{"compound": "amorphous Ga-Zn-O with Ga:Zn = 2:1", "system": "Ga atom (bonded to 4 O; 3.51 Å from the defect) at an O vacancy (charge +2; the missing O was bonded to 2 Ga and 1 Zn; nearest metals Zn at 1.9 Å, Ga at 1.9 Å, Ga at 3.0 Å, Zn at 3.3 Å and Ga at 3.5 Å)", "method": "HSE06 on r2SCAN geometries", "remark": "such values missed their lab check; a learned potential made the glass; the sign means little, as η is near 1", "⁷¹Ga C_Q [MHz]": 17.4}